crystal; system; functional; remark; result
a-InGaZnO (In:Ga:Zn = 2:1:2); O atom (bonded to 1 In and 2 Ga at 1.84 to 2.38 Å), pristine, quenched model 4; LAK on r2SCAN geometries; "such values missed their lab check; a learned potential made the glass"; oxygen-17 quadrupolar coupling C_Q 2.92 MHz
a-InGaZnO (In:Ga:Zn = 4:1:1); "O atom (bonded to 2 In and 1 Ga; to 3 In and 1 Ga without the defect; 3.33 Å from the defect) at interstitial H (charge +1; as a hydroxyl; nearest metals Zn at 2.2 Å, Zn at 2.3 Å, In at 2.7 Å, In at 2.7 Å and In at 2.8 Å)"; HSE06 on r2SCAN geometries; "such values missed their lab check; a learned potential made the glass; includes a lasting rearrangement of the glass"; oxygen-17 quadrupolar coupling C_Q -3.73 MHz
amorphous InGaZnO4 (cooled at 3 K/ps); "O atom (bonded to 1 In, 1 Ga and 2 Zn; 2.88 Å from the defect) at interstitial H (charge -1; as H on metal; nearest metals In at 1.7 Å, Zn at 2.5 Å, Ga at 2.7 Å, Ga at 2.7 Å and Ga at 3.6 Å)"; HSE06 on r2SCAN geometries; "such values missed their lab check; a learned potential made the glass; usually not the lowest form at this charge; includes a lasting rearrangement of the glass"; oxygen-17 quadrupolar coupling C_Q 3.05 MHz
a-InGaZnO (In:Ga:Zn = 1:1:2); "O atom (bonded to 1 In and 3 Zn; 3.53 Å from the defect) at interstitial H (charge +1; as a hydroxyl; nearest metals Zn at 2.5 Å, Zn at 2.6 Å, In at 2.8 Å, Zn at 2.8 Å and Zn at 2.9 Å)"; r2SCAN; "such values missed their lab check; a learned potential made the glass"; "oxygen-17 quadrupolar coupling C_Q 4.16 MHz; asymmetry parameter of the nuclear quadrupole interaction 0.20"
In-Zn-O in the amorphous phase (In:Zn at. ratio 1:1); "O atom (bonded to 2 In and 2 Zn; 2.94 Å from the defect) at an O vacancy (charge 0; the missing O was bonded to 2 In and 3 Zn; nearest metals Zn at 1.7 Å, In at 2.0 Å, Zn at 2.2 Å, Zn at 2.6 Å and In at 2.6 Å)"; LAK on r2SCAN geometries; "such values missed their lab check; a learned potential made the glass"; oxygen-17 quadrupolar coupling C_Q -3.72 MHz
amorphous In-Ga-Zn oxide (In:Ga:Zn = 2:1:1); "O atom (bonded to 3 In and 1 Zn; 3.62 Å from the defect) at an O vacancy (charge +2; the missing O was bonded to 1 In, 1 Ga and 1 Zn; nearest metals Ga at 2.1 Å, Zn at 2.1 Å, In at 2.3 Å, In at 3.7 Å and In at 3.8 Å)"; r2SCAN; "such values missed their lab check; a learned potential made the glass"; "oxygen-17 quadrupolar coupling C_Q 3.10 MHz; asymmetry parameter of the nuclear quadrupole interaction 0.65"
a-InGaZnO (In:Ga:Zn = 1:3:2); O atom (bonded to 2 Ga and 2 Zn at 1.89 to 2.19 Å), pristine, quenched model 5; HSE06 on r2SCAN geometries; "such values missed their lab check; a learned potential made the glass; the sign means little, as η is near 1"; oxygen-17 quadrupolar coupling C_Q -1.68 MHz
amorphous In-Ga-Zn oxide (In:Ga:Zn = 3:2:1); "O atom (neighbours Ga at 1.81 Å (which has 4 O), In at 2.14 Å (6 O), In at 2.16 Å (4 O); 2.74 Å from the defect) at an O vacancy holding two H (charge 0; as two H on metals; the missing O was bonded to 2 In, 1 Ga and 1 Zn; nearest metals Zn at 1.9 Å, Ga at 2.1 Å, In at 2.5 Å, In at 3.1 Å and In at 3.6 Å)"; LAK on r2SCAN geometries; "such values missed their lab check; a learned potential made the glass"; "oxygen-17 quadrupolar coupling C_Q 4.39 MHz; asymmetry parameter of the nuclear quadrupole interaction 0.42"